Hf3NbMn8 (space group R3m), neutral Mn vacancy (site 3 of 4), 36-atom cell, from the pure elements by BEEF-vdW (remark: doubtful: it includes the strain energy of another functional's geometry) -> formation energy E_f 2.47 eV
ordered PuSe0.25S0.75 (space group Pm-3m), neutral Pu monovacancy (V_Pu) (next to 6 S), 32-atom cell, chemical potentials of the pure elements by MACE-MPA-0 (machine-learned potential) -> formation energy E_f 2.25 eV
MgRh2Si (space group Cmcm), neutral Rh monovacancy (V_Rh), 24-atom cell, chemical potentials of the pure elements by rev-vdW-DF2 (remark: doubtful: it includes the strain energy of another functional's geometry) -> formation energy E_f 1.85 eV
La5B2N4O2 (space group P-1), neutral B monovacancy (V_B), 26-atom cell, chemical potentials of the pure elements by MACE-MPA-0 (machine-learned potential) -> formation energy E_f 2.81 eV
D019 Mg3Y (space group P63/mmc), neutral Mg interstitial, 24-atom cell, Y-rich by PET-OMAD-S (machine-learned potential) -> formation energy E_f 1.71 eV
CaTi2Ir2 (space group I4/mmm), neutral Ca monovacancy (V_Ca), 25-atom cell, chemical potentials of the pure elements by PET-MAD-S 1.6 (machine-learned potential) -> formation energy E_f 3.68 eV
TaSn3S6Se2, neutral Sn monovacancy (V_Sn) (next to 6 S) in a sheet, 36-atom cell, chemical potentials of the pure elements by GGA-PBEsol -> formation energy E_f 3.42 eV
CaAuCuGe2 (space group I-4m2), neutral Cu vacancy, 25-atom cell, from the pure elements by HSE (remark: doubtful: it includes the strain energy of another functional's geometry) -> formation energy E_f 0.86 eV